| formula | symmetry | case | functional | remark | result |
|---|---|---|---|---|---|
| electron-induced dipolar dissociation (DD) of an isolated IrO molecule into Ir⁺ and O⁻ | - | - | ωB97M-V//ωB97X-D3(BJ) | not checked against measurements; a ground state's spin is unsure | 0 K thermochemical limit for the reaction 11.94 eV |
| wurtzite CdSe | P63mc | W on Cd's site | r2SCAN+rVV10 with HSE06 band edges | - | no-phonon line energy for hole trapping by the defect in charge state +1 1.33 eV |
| neutral Rb atom interacting with a neutral La atom in vacuum | - | lowest state found, referenced to the free atoms | scalar-relativistic ωB97M-V | not checked against measurements | interaction potential at an internuclear distance of 0.8 Å 606.3 eV; interaction potential at an internuclear distance of 0.9 Å 391.4 eV; interaction potential at an internuclear distance of 1 Å 264.2 eV; interaction potential at an internuclear distance of 1.1 Å 182.9 eV; interaction potential at an internuclear distance of 1.2 Å 128.1 eV; interaction potential at an internuclear distance of 1.3 Å 90.34 eV |
| bare Cu(111) surface | - | (cyclopentadienyl)tris(dimethylamido)hafnium adsorbed on a full inhibitor layer of 3-hexyne (bound by hexyne → C6H9* + ½ H2; 2.7 per nm²), less one molecule per cell,, 1.48 nm² surface unit cell, gas-phase pressure of 10 Pa | transition-state theory on r2SCAN+rVV10 | not checked against measurements; with estimated vibrations | log10 of the equilibrium fractional coverage by the intact molecule at 250 °C, ignoring reactions -6.5 |
| zircon-type hafnium(IV) silicate | - | As incorporated on the Si sublattice (As_Si) | r2SCAN with HSE06 band edges | the host's gap may be too narrow; this method missed its lab check | (1+/1-) charge transition level above the VBM 4.31 eV; (1+/1-) charge transition level below the CBM 2.93 eV |
| Si-doped t-ZrO2 (P42/nmc, 18.8% Si on cation sites) | - | zero pressure, one Zr26Si6O64 SQS | r2SCAN+rVV10 | not checked against measurements; the tetragonal cell is distorted, and is tetragonal only on average | ⟨ε∞⟩ 4.73 |
| H–O bond scission in OH* to give H* and O* on Si-terminated hexagonal MoSi2(10-11) | - | - | RPBE//rev-vdW-DF2 | - | Ea from the adsorbed reactant 0.94 eV |
| aqueous SiH-H on an edge of a ten-atom cage cut from silicon and capped with H, as on a (100) face | - | before any attack on the bond shown by the dash | B3LYP-D4/C-PCM | - | interatomic distance r(Si-H) for the bond to the departing group 1.490 angstrom |
| SiBr3Cl adsorbed on Si-terminated Mo3Si(110) | - | - | detailed balance with unit sticking on rev-vdW-DF2 | this method missed its lab check on binding energies | log10 of the desorption rate constant in s⁻¹ at 200 °C 10.8; log10 of the desorption rate constant in s⁻¹ at 300 °C 11.8; log10 of the desorption rate constant in s⁻¹ at 400 °C 12.4 |
| OH-terminated amorphous Al2O3 (7.2 OH nm⁻²) | - | reaction PhPO3H2 → C6H6O3P* + H* (by O-H scission; PhPO3H2 = phenylphosphonic acid), in-plane cell area 1.11 nm² | ωB97M-V//r2SCAN+rVV10 | r2SCAN+rVV10 missed its lab check on barriers; a lower path may exist; includes a surface proton's move; one patch of a glass that a learned potential made; other bonds change too; the slab has a lower form | barrier height measured from the adsorbed state 0.80 eV |
| Si(110) surface with each topmost Si atom bonded to one F atom | - | etch step (*Si)SiF3 + *Si-F → *Si-*Si + SiF4(g) (SiF4 leaving, with a neighbour's F; once the site has reacted with 2 F2), A_cell = 1.25 nm² | r2SCAN+rVV10 | its k-points omit Γ, so the gap may be too wide | energy of the highest occupied state of the initial slab, referenced to vacuum -7.05 eV; LUMO level of the slab before the etch step (E_vac = 0) -5.03 eV |
| hafnium zirconate (HfZrO4) | Pc | Y incorporated on the Hf sublattice adjacent to interstitial H (Y_Hf–H_i), polar orthorhombic phase, Hf and Zr in alternate (001) planes, charge -2, C1 symmetry, local vibrational mode: the highest of 3 | HSE06 at r2SCAN's lattice | - | harmonic vibrational wavenumber 1484 cm-1 |
| InGaZnO4 (amorphous) | - | O atom (bonded to 1 In and 2 Ga; to 2 In and 2 Ga without the defect; 2.78 Å from the defect) at interstitial H (charge -1; as a hydroxyl; nearest metals Zn at 2.3 Å, Ga at 2.4 Å, Zn at 2.6 Å, Ga at 2.7 Å and Zn at 2.7 Å) | r²SCAN | such values missed their lab check; a learned potential made the glass; the structure isn't a minimum in HSE06; it may ionize in a larger cell; metals trap two of the electrons, and in HSE06 such forms are almost never as stable as charge +1; includes a lasting rearrangement of the glass | ¹⁷O QCC (C_Q) 4.03 MHz; EFG asymmetry parameter η 0.27 |
| niobium disilicide (NbSi2) | P6_222 | Si self-interstitial (Si_i), lowest-energy non-dumbbell interstitial found, in an open site | PBEsol + dilute-defect thermodynamics with r2SCAN vibrations | not checked against measurements | log₁₀ of the thermal-equilibrium defect concentration per lattice site at 400 °C at exact stoichiometry -24.3; log10 of the equilibrium defect site fraction (per lattice site) at 400 °C, 0.2 at.% Nb excess -31.1; log10 of the equilibrium defect site fraction (per lattice site) at 400 °C, 0.2 at.% Si excess -17.7 |
| gas-phase dissociation Ph → C6H4 (SMILES c1ccccc#1) + H | - | parent molecule: phenyl radical | PBE0-D3(BJ)//ωB97X-D3(BJ) | not checked against measurements | D_0 3.77 eV |
| gas-phase reaction [La(OtBu)3]2 → 2 La(OtBu)3 | - | - | PBE0-D3(BJ) | not checked against measurements | 298 K dissociation enthalpy 229.8 kJ mol⁻¹; ΔS(298 K, 1 bar) for the reaction 198 J/(mol K) |
| bare RuAl (110) substrate | - | F atom (bonded to B, and to Al of the surface) of intact adsorbed BF3, coverage = 1.00/nm2 | r2SCAN ΔSCF on r2SCAN+rVV10 geometries | its lab check passed, but had no case like this | Fermi-referenced F 1s XPS binding energy calibrated to a single measured peak 685.88 eV |
| t-hafnium(IV) oxide | - | As incorporated on the O sublattice (As_O), at the chemical-potential limit giving the lowest formation energy, Δμ(As) = -0.22 eV, Δμ(O) = -4.59 eV (elemental references) | r2SCAN with HSE06 band edges | not checked against measurements | energy of formation for net charge +5 with the electron chemical potential at the VBM -11.88 eV; energy of formation for net charge +3 with the electron chemical potential at the VBM -4.73 eV; energy of formation for net charge +2 with the electron chemical potential at the VBM -1.51 eV; energy of formation for net charge +1 with the electron chemical potential at the VBM 1.30 eV; energy of formation for net charge 0 with the electron chemical potential at the VBM 5.37 eV; energy of formation for net charge -1 with the electron chemical potential at the VBM 8.43 eV |
| wurtzite Al0.75Sc0.25N doped with 8.33% B on the cation sites | - | (0001) layer biaxially strained by +2%, one quasi-random Al32Sc12B4N48 structure, one polar domain | r²SCAN | the same calculation in r2SCAN+rVV10 missed its lab check | substrate-clamped piezoelectric constant d33,f in the out-of-plane direction 13.65 pm/V |
| Br–H bond cleavage (HBr* → Br* + H*) on Si-terminated C49-TiSi2(021) in the a < c < b axis setting | - | - | harmonic transition-state theory on rev-vdW-DF2 | this method missed its lab check on barriers | log10 k_fwd (s⁻¹) at 200 °C 12.3; log10 k_fwd (s⁻¹) at 300 °C 12.2; log10 k_fwd (s⁻¹) at 400 °C 12.2; log10 of the site-normalized backward rate constant in s⁻¹ at unit coverages, 300 °C -2.0; log10 of the reaction probability per incident gas molecule at 300 °C -0.4 |
| wurtzite GaN | - | (0001) film at +1% biaxial strain | HSE06 on r2SCAN+rVV10 geometries | this method missed its lab check | calculated bandgap 3.15 eV |
| Pd3Bi | Pmma | r2SCAN structure, axes c < b < a | r2SCAN + SOC | - | areal ballistic conductance for transport normal to the (111) plane 0.384 ×10¹⁵ S/m² |
| gas-phase reaction Pb(NEt2)4 → Pb(NHEt)(NEt2)3 + C2H4 | - | - | ωB97M(2)//PBE0-D3(BJ) | not checked against measurements | Δ‡H at 298 K (one step) 239.1 kJ mol⁻¹ |
| aqueous cleavage of the B-O bond of [B(OH)F2-OSiH3]⁻ (a cluster model of borosilicate glass) by H3PO4 | - | dissociative mechanism, 3 additional explicit waters, etchant concentration 1 mol/L | ωB97M-V/SMD//B3LYP-D4 | this method missed its lab check; rough, as its top isn't a saddle | gas-phase ΔEel part of the activation Gibbs energy at 25 °C -141.5 kJ mol⁻¹; continuum solvation contribution to ΔG‡ at 25 °C 145.7 kJ mol⁻¹; ZPE part of the Gibbs barrier (25 °C) 4.2 kJ mol⁻¹; ΔH‡_thermal (25 °C, excl. ZPE) 0.5 kJ mol⁻¹; entropic component of the activation free energy (−TΔS, 25 °C) 51.7 kJ mol⁻¹ |
| free-standing 2H-WSe2 ML with Ti at one W site and an H atom adsorbed beside it | - | - | HSE06 | the same atoms are lower as another defect; such sites, shapes and spins missed their lab check | QB(Ti) at q = 0 1.56 e; shortest H–Se bond length, charge state 0 1.61 angstrom; QB(H) at q = 0 -0.08 e; total spin magnetisation (q = -1) 0.0 μ_B; shortest Ti–H bond length, charge state -1 1.87 angstrom; QB(Ti) at q = -1 1.55 e |
| amorphous Si3N4 with 4.3 NH2 and 4.3 NH per nm² | - | surface N atom (bonded to H and Si, and to O of the adsorbate; 0.6 Å below the adsorbate-free surface's top heavy atom) beside adsorbed atomic O, coverage 0.86 per nm² | r2SCAN+rVV10 | one small patch, and a learned potential made the glass; the surface is metastable, as it has a lower form; a bond of the surface opens | nitrogen–hydrogen bond length 1.02 angstrom; nitrogen–silicon bond length 1.76 angstrom; N(surface)-O(adsorbate) bond distance 1.48 angstrom |
| Mo(110)-(2×1)-O (0.5 ML, threefold hollow sites) | - | reaction SiMe3(NMe2) → SiMe3* + NMe2* (SiMe3(NMe2) = (dimethylamino)trimethylsilane), 1.12 nm² surface unit cell, gas-phase pressure of 10 Pa | transition-state theory on optB88-vdW//r2SCAN+rVV10 | r2SCAN+rVV10 missed its lab check on sticking probabilities | log10[k(250 °C)/s⁻¹] for the adsorbed precursor state reacting 6.2 |
| amorphous In-Ga-Zn oxide (In:Ga:Zn = 3:1:1) | - | O atom (bonded to 3 In; 3.54 Å from the defect) at an O vacancy (charge 0; the missing O was bonded to 3 In and 1 Ga; nearest metals Ga at 1.6 Å, In at 1.8 Å, In at 2.4 Å, In at 2.7 Å and In at 3.4 Å) | HSE06 on r2SCAN geometries | such values missed their lab check; a learned potential made the glass | ¹⁷O QCC (C_Q) 4.78 MHz |
| wurtzite AlN doped with 50% Ga on the cation sites | - | zero pressure, one Al24Ga24N48 SQS | HSE06 | not checked against measurements | lattice parameter a 3.143 angstrom; unit-cell parameter c 5.081 angstrom |
| SiClF3 adsorbed on Si/Ti-terminated Ti5Si3(0001) | - | - | r2SCAN+rVV10//rev-vdW-DF2 | the same calculation in rev-vdW-DF2 missed its lab check; run without spin, with rev-vdW-DF2's change with spin added; the program warned about an electronic state; some starts fell apart, so it may be short-lived | adsorption energy E_ads (negative = bound) -1.99 eV; ΔE_form (ref. HF(g), SiH4(g), HCl(g), H2(g)) -6.97 eV |
| reaction WCl6* + SiI3* → WCl5* + SiClI3* on the Si-terminated tetragonal WSi2(112) surface | - | - | r2SCAN+rVV10//rev-vdW-DF2 | the same calculation in rev-vdW-DF2 missed its lab check; only an estimate, as no saddle converged; further bonds break past the saddle | ETS − EIS, with the reactants adsorbed separately as the initial state 1.41 eV |
| antipolar Pbca phase of Hf0.5Zr0.5O2 with 6.25% of the cations replaced by Gd, another 6.25% by Sc and 3.12% of the O atoms removed for charge compensation | - | zero pressure, one Hf14Zr14Gd2Sc2O62 SQS | r²SCAN | not checked against measurements; the polar phase is strongly distorted | energy relative to the polar orthorhombic Pca2_1 phase -1.2 meV per formula unit |